Within rev-vdW-DF2, the (221) surface of NiSi2 (Fm-3m) (outer planes as cut: Ni/Si2/Ni/Si2 at depths of 0.0/0.5/0.9/1.4 Å) (remark: not checked against measurements; in this method the crystal is unstable against its neighbouring phases) is found to have a surface energy per unit area (at mid-range chemical potentials) of 1.49 J m⁻², a surface energy per unit area (Si-poor limit) of 1.49 J m⁻² and a surface energy per unit area (Si-rich limit) of 1.48 J m⁻².

Within ωB97M-V/C-PCM//B3LYP-D4, Ge–Si bond cleavage in GeH<sub>3</sub>-SiH<sub>3</sub> (a cluster model of SiGe) by OH⁻ in aqueous solution (3 further explicit waters, etchant at 1 mol/L, direct path with no adduct) (remark: this method missed its lab check; ωB97M-V's barriers for Ge and SiGe are far above those from measured etch rates) is found to have a ΔG‡ at 25 °C (maximum rise in G from the reactants or any prior minimum) of 108.7 kJ mol⁻¹ and a log10(k<sub>Eyring</sub>/s⁻¹) per bond at 25 °C with 1 mol/L etchant of -6.3.

N<sub>i</sub> in baddeleyite-type HfO<sub>2</sub> (net spin 0 μB at charge +1 and 1 μB at charge 0, in a metastable form at charge 0) was studied in HISS (remark: depends on the cell's size), where its generalized coordinate change ΔQ, charge states +1/0 equals 2.31 amu^½ Å and its max. atomic displacement, +1/0 equals 0.19 Å.

The reaction O-H* + HfI4 → O-HfI3* + HI at a full inhibitor layer of bis(dimethylamino)dimethylsilane (bound by SiMe2(NMe2)2 + H* → SiC4H12N* + C2H7N; 2.1 per nm²), less one molecule per cell, on a-SiO<sub>2</sub> slab with 4.1 surface OH per nm² (1.45 nm² cell) was studied in r2SCAN+rVV10 (remark: not checked against measurements; an unconfirmed saddle; one patch of a glass that a learned potential made; the reference layer relaxed to a lower form; the slab has a lower form), where its TS energy relative to separated reactants equals -0.21 eV, its transition-state energy relative to the adsorbed state equals 0.61 eV and its ΔE‡ shift of the TS level by the inhibitor (inhibited − uninhibited, best site on each) equals 0.60 eV.

an isolated iron atom adsorbed on the graphene basal plane was studied in transition-state theory on r2SCAN+rVV10 (remark: this method missed its lab check on barriers; functionals disagree on its spin; only a scale, as the barrier is under 3 kT), where its k<sub>hop</sub> per path along the easiest direction (T = 25 °C) equals 1e+11 s⁻¹, its k<sub>hop</sub> per path along the easiest direction (T = 100 °C) equals 1.9e+11 s⁻¹, its k<sub>hop</sub> per path along the easiest direction (T = 250 °C) equals 3.8e+11 s⁻¹ and its k<sub>hop</sub> per path along the easiest direction (T = 400 °C) equals 5.6e+11 s⁻¹.

An O vacancy holding one H (charge 0; as H on metal; the missing O was bonded to 2 In, 1 Ga and 1 Zn; nearest metals Zn at 1.6 Å, In at 2.1 Å, In at 2.7 Å, Ga at 3.2 Å and Zn at 3.5 Å) in amorphous InGaZnO4 of low density (5.53 g/cm³) was studied in HSE06 on r2SCAN geometries (remark: not checked against measurements; a learned potential made the glass; this form is never the stable one in HSE06), where its square root of the second central moment of the full EPR spectrum due to In, Ga and H hyperfine interactions equals 541.1 mT, its standard deviation σ of the entire In, Ga and H hyperfine pattern in ESR after removing the nucleus with the largest contribution equals 29.8 mT and its spin PR (fraction of the ~170-atom supercell) equals 0.031.

Within RPBE + dilute-defect thermodynamics, intermetallic Al<sub>5</sub>W (P6<sub>3</sub>22) (0.2 at.% excess W) (remark: the same calculation in r2SCAN missed its lab check on diffusion in compounds; a lower path may exist; may depend on the cell's size) is found to have an effective activation energy of W interstitial diffusion along the c axis at 300 °C (formation + migration) of 5.41 eV.

The band of the bend of SiH bonded to Ru and three Si (the higher in wavenumber of 2 such; one mode per cell) at the reacting site after the step Si-H* + RuCp2 → Si-Ru(C5H5)* + CpH on H/Si(100)-(2×1) at 1 ML coverage (one H on each dimerized Si) (1.2 nm² cell) was studied in r2SCAN+rVV10 (remark: the product may have lower forms), where its harmonic frequency equals 762 cm^-1 and its harmonic vibrational frequency upon H-to-D isotopic substitution equals 549 cm^-1.

Within optB88-vdW//rev-vdW-DF2, formation of cyclo[CCH<sub>2</sub>CH<sub>2</sub>CHCCH<sub>2</sub>CH<sub>2</sub>CH]* and H* from cyclo[CCH<sub>2</sub>CH<sub>2</sub>CHCHCH<sub>2</sub>CH<sub>2</sub>CH]* on the Ir(111) facet (remark: not checked against measurements) is found to have a ΔE<sub>rxn</sub> (species adsorbed separately) of -0.37 eV.

Within PBEsol, intermetallic BaZn<sub>2</sub> (C2/c) (r2SCAN structure, axes c < b < a) (remark: in the main functional it relaxed into a higher symmetry) is found to have an average Fermi velocity of 5.17 ×10⁵ m/s.

a Si vacancy near the interface of SiO2 on 4H-SiC(11-20) (3.8 Å into the 4H-SiC from interface 2, at a site bonded to 4 C) was studied in HSE06 (remark: one site in one model; the defect moves or rebonds away from this site; this method missed its lab check), where its position of the +2/+1 charge transition level relative to the valence-band maximum of 4H-SiC equals 1.26 eV, its energy of the 4H-SiC CBM above the +2/+1 transition level equals 1.87 eV, its +2/+1 trap level above the valence band edge of amorphous SiO<sub>2</sub> equals 3.38 eV, its E<sub>c</sub> − E(+2/+1), amorphous SiO<sub>2</sub> equals 4.09 eV, its position of the +1/0 charge transition level relative to the valence-band maximum of 4H-SiC equals 2.04 eV and its energy of the 4H-SiC CBM above the +1/0 transition level equals 1.10 eV.

An O atom (bonded to 3 In at 2.06 to 2.10 Å) in a-In–Ga–Zn–O with cation ratio In:Ga:Zn = 2:2:1 (defect-free, quenched sample 1) was studied in HSE06 on r2SCAN geometries (remark: such values missed their lab check; a learned potential made the glass), where its C_Q (e²qQ/h) of ¹⁷O equals 5.25 MHz.